compound  space group  system  theory  remark  result
Si at the Ru(0001)/β-Si3N4(0001) coincidence interface  -  1.58 nm² of interface per solute atom, surface cell ratio 25:3, relative rotation 30°, residual Si3N4 strain 2.6% / 2.6%  r2SCAN  not checked against measurements; an idealized interface, with no sites tried inside the Si3N4  segregation energy at the preferred site with respect to the substitutional position in bulk Ru (negative = exothermic) -1.09 eV
the gas-phase reaction CH3CH2OH + SiH(NH2)3 → H2 + Si(NH2)3(OCH2CH3)  -  second reactant: a molecular model of a hydride on nitride; surface modeled: silicon nitride  CCSD(T)//ωB97X-D3(BJ)  not checked against measurements  ΔH_rxn at 298 K -112.5 kJ/mol
gas-phase reaction GaH2(SiH3) → GaH + SiH4  -  -  PBE0-D3(BJ)  not checked against measurements  enthalpy of reaction at 298 K 83.2 kJ/mol; ΔS of reaction at T = 298 K and p = 1 bar 96 J/(mol K)
cubic cerium dioxide  -  Sb_Ce defect  r2SCAN  -  Q_Bader(Sb), q = +1 2.99 e
Si0.5Ge0.5(100)-(2×1):H (1 H per dimer atom)  -  inhibitor layer of aniline (bound by aniline → C6H6N* + H*, opening a bond of the surface), 1.22 nm² surface unit cell  ωB97M-V//r2SCAN+rVV10  r2SCAN+rVV10 missed its lab check on layers' densities and losses; this layer may not form  saturation coverage, until sites run out or further molecules gain over 0.5 eV less than the first 3.3 molecules per nm²
gas-phase dissociation SnMe3I → SnMe2I + CH3  -  -  ωB97M-V//ωB97X-D3(BJ)  not checked against measurements  bond dissociation energy (BDE) at 0 K 2.90 eV
ruthenium metal  Fm-3m, no. 225  interstitial B atom at a coherent twin interface on the (111) plane  r2SCAN  not checked against measurements  segregation energy for the most stable site in the planar fault, with negative values meaning binding 0.845 eV; minimum segregation energy among sites near the fault, negative if attractive 0.032 eV
amorphous SiO2 with 4.1 OH/nm²  -  band of the O-H stretch of weakly hydrogen-bonded OH bonded to Si (one mode per cell) at the reacting site before the step O-H* + O-Hf(NEtMe)3* → (O)2Hf(NEtMe)2* + HNEtMe (earlier: Hf(NEtMe)4 binds at O-H and loses NEtMe as HNEtMe), 1.5 nm² supercell  rev-vdW-DF2  not checked against measurements; one small patch, and a learned potential made the glass  IIR per cell (E ⊥ surface) 5.6 km/mol
gaseous InCl2(NiPr2)  -  -  PBE0-D3(BJ)  -  distance from the central In to the ligand Cl atom 2.319 angstrom; distance from the central In to the ligand N atom 2.004 angstrom; q(In) of the central atom, IAO 0.98 e; QTAIM atomic charge q(In) at the central atom 1.59 e
rhodium metal  Fm-3m, no. 225  (111) cleavage through a layer of substitutional Li on Rh sites, 4.0 Li atoms/nm² (1 per 4 primitive surface cells), charge-neutral supercell, cleaved between atomic layers 2.19 Å apart  r2SCAN  not checked against measurements  rigid ΔW_sep per Li atom (doped minus pure crystal) -0.29 eV; ideal cleavage strength (rigid separation) 31.9 GPa; relative shift of the maximum traction from the pure-crystal value -7.6 %
gas-phase CH4 activation by Ru(CO)4 through oxidative addition to yield RuH(CH3)(CO)4  -  -  transition-state theory with Eckart tunneling on ωB97M-V//ωB97X-D3(BJ)  this method missed its lab check on rates; may be far slower at low pressure  log10(k∞/cm³ molecule⁻¹ s⁻¹) at 100 °C -20.0; log10(k∞/cm³ molecule⁻¹ s⁻¹) at 200 °C -18.5; log10(k∞/cm³ molecule⁻¹ s⁻¹) at 300 °C -17.5; log10(k∞/cm³ molecule⁻¹ s⁻¹) at 400 °C -16.8
Si(111) with hydrogen termination  -  reaction Si2H6(g) + H* → Si2H5* + H2(g) (exchange with a surface group; the molecule's Si atom gives one of its own H atoms to the leaving group, and takes the surface's) at a surface Si atom, 1.15 nm² surface cell  r2SCAN+rVV10  -  length of the new Si-Si bond in the product 2.35 Å; d(Si–H) of the new bond in the product 1.49 angstrom